Simulation summary

compound & system & method & remark & result \\
\hline
3-atom Ag cluster on bare Ti-terminated TiN(111) & lowest-energy structure found, unreacted with the surface & DFT (PBEsol) & the same calculation in r2SCAN+rVV10 missed its lab check; the slab's magnetism may be an artefact & binding energy per atom against isolated adatoms (positive if bound) 0.12 eV; energy per atom relative to the bulk metal -0.30 eV; binding energy per atom against free atoms (positive if bound) 3.39 eV \\
a 2-atom Zn cluster on bare AlN(10-10) & lowest form found, unreacted with the surface & rev-vdW-DF2 & the same calculation in r2SCAN+rVV10 missed its lab check; a cluster changed between flat and heaped in this method; the heaped form may be barely stable, or a saddle & binding energy per atom against isolated adatoms (positive if bound) -0.02 eV; energy to detach one atom as an isolated adatom -0.05 eV; energy per atom relative to the bulk metal 0.38 eV; binding energy per atom against free atoms (positive if bound) 0.73 eV \\
Au4 cluster on Al(111) & lowest-energy structure found, unreacted with the surface & r2SCAN+rVV10 & this method missed its lab check; a larger cell may hold a lower, longer shape & binding energy per atom against isolated adatoms (positive if bound) 0.15 eV; energy to detach one atom as an isolated adatom 0.19 eV; energy per atom relative to the bulk metal -0.03 eV; binding energy per atom against free atoms (positive if bound) 3.85 eV; energy to split into adsorbed clusters of 2 and 2 atoms 0.21 eV \\
MgO(100)-supported Ta_2 cluster (bare support) & lowest-energy structure found, unreacted with the surface & r2SCAN+rVV10 & this method missed its lab check & binding energy per atom against isolated adatoms (positive if bound) 1.89 eV; energy to detach one atom as an isolated adatom 3.78 eV; energy per atom relative to the bulk metal 4.47 eV; binding energy per atom against free atoms (positive if bound) 3.84 eV \\
cluster of 3 Al atoms on Ru(0001) precovered with 0.25 ML of O at hcp sites in a (2×2) pattern & lowest-energy structure found, unreacted with the surface & r2SCAN+rVV10 & this method missed its lab check; rests on an intact structure that is metastable against reacting with the surface; the slab's magnetism may be an artefact & binding energy per atom against isolated adatoms (positive if bound) 0.10 eV; energy to detach one atom as an isolated adatom 0.32 eV; energy per atom relative to the bulk metal -0.47 eV; binding energy per atom against free atoms (positive if bound) 4.21 eV \\
Ru5 cluster on Cu(111) & lowest-energy structure found, unreacted with the surface & r2SCAN+rVV10 & this method missed its lab check & binding energy per atom against isolated adatoms (positive if bound) 1.30 eV; energy to detach one atom as an isolated adatom 1.22 eV; energy per atom relative to the bulk metal 1.92 eV; binding energy per atom against free atoms (positive if bound) 4.75 eV; energy to split into adsorbed clusters of 3 and 2 atoms 1.94 eV \\
TiC(100)-supported Ti_2 cluster (bare support) & lowest-energy structure found, unreacted with the surface & RPBE & the same calculation in r2SCAN+rVV10 missed its lab check & binding energy per atom against isolated adatoms (positive if bound) 0.26 eV; energy to detach one atom as an isolated adatom 0.51 eV; energy per atom relative to the bulk metal 0.99 eV; binding energy per atom against free atoms (positive if bound) 3.82 eV \\
a 5-atom Ag cluster on bare cubic TaN(100), distorted & lowest form found, unreacted with the surface & DFT (PBEsol) & the same calculation in r2SCAN+rVV10 missed its lab check; a larger cell may hold a lower, longer shape; a soft, vacancy-free slab, unlike the real crystal & binding energy per atom against isolated adatoms (positive if bound) 0.46 eV; energy to detach one atom as an isolated adatom 0.60 eV; energy per atom relative to the bulk metal 0.69 eV; binding energy per atom against free atoms (positive if bound) 2.40 eV; energy to split into adsorbed clusters of 3 and 2 atoms 0.98 eV \\
Ru_n (n = 3) on an α-cristobalite SiO$_{2}$(101) slab carrying 4.9 surface NH$_{2}$ groups/nm² & lowest-energy structure found, unreacted with the surface & DFT (PBEsol) & the same calculation in r2SCAN+rVV10 missed its lab check; may include a change of the surface itself; an atom lies within the surface; includes the cost of raising sunken adatoms to the surface; rests on an intact structure that is metastable against reacting with the surface; the surface is metastable, as it has a lower form & binding energy per atom against isolated adatoms (positive if bound) 0.49 eV; energy to detach one atom as an isolated adatom 0.72 eV \\
5-atom Ir cluster on CH$_{3}$-terminated Si(111), with one CH$_{3}$ per top-layer Si atom & lowest-energy structure found, unreacted with the surface & r2SCAN+rVV10 & this method missed its lab check; may include a change of the surface itself; an atom lies within the surface; includes the cost of raising sunken adatoms to the surface; rests on an intact structure that is metastable against reacting with the surface & binding energy per atom against isolated adatoms (positive if bound) 0.20 eV; energy to detach one atom as an isolated adatom 1.20 eV \\
Au_3 on monolayer h-BN & lowest-energy structure found, unreacted with the surface & r2SCAN+rVV10 & this method missed its lab check & binding energy per atom against isolated adatoms (positive if bound) 1.21 eV; energy to detach one atom as an isolated adatom 1.12 eV; energy per atom relative to the bulk metal 2.06 eV; binding energy per atom against free atoms (positive if bound) 1.75 eV \\
a 5-atom Re cluster on monolayer WSe2 & lowest form found, unreacted with the surface & rev-vdW-DF2 & the same calculation in r2SCAN+rVV10 missed its lab check; rests on an intact structure that is metastable against reacting with the surface & binding energy per atom against isolated adatoms (positive if bound) 3.57 eV; energy to detach one atom as an isolated adatom 5.18 eV; energy to split into adsorbed clusters of 3 and 2 atoms 5.54 eV \\